Simulation summary

- LiGaSe2 (Pna21): strained cells' stresses (r²SCAN) longitudinal elastic modulus (AMSET input) 65 GPa